* an N vacancy with added F near the interface of SiO2 on the polar faces of GaN, 1.3 Å into the GaN from interface 1, the Ga face, (0001), of GaN against SiO2: HSE06 hybrid DFT (remark: one site in one model; shallow levels aren't counted; its depth differs with its charge) preferred charge state in the p-type limit (Fermi level at the GaN VBM) 2 e, stable charge state at the CBM of GaN 0.00 e
* N vacancy in the near-interface region of Si3N4 on polar-face GaN, interface 2 between GaN (N face, (000-1)) and amorphous Si3N4, 5.3 Å into the Si3N4, 3 Si nearest neighbours: HISS (remark: one site in one model; shallow levels aren't counted; includes a wider rearrangement of the stack; the defect moves or rebonds away from this site) preferred charge state in the p-type limit (Fermi level at the GaN VBM) 3 e, stable charge state at the CBM of GaN -1 e
* N3≡Ga• dangling bond near the Al2SiO5/GaN(0001) interface, d = 0.8 Å into GaN, interface 1: Ga-polar GaN(0001)/Al2SiO5: HSE06 hybrid DFT (remark: one site in one model; shallow levels aren't counted) preferred charge state in the p-type limit (Fermi level at the GaN VBM) 1 e, stable charge state at the CBM of GaN 0.00 e
* Al2O3/GaN(0001) interface with a nearby oxygen vacancy, interface 2 between GaN (N face, (000-1)) and amorphous Al2O3, 3.2 Å into the Al2O3, 3 Al nearest neighbours: TASK (remark: one site in one model; shallow levels aren't counted; includes a wider rearrangement of the stack; a lower structure may be missing) preferred charge state in the p-type limit (Fermi level at the GaN VBM) 2 e, stable charge state at the CBM of GaN 0.00 e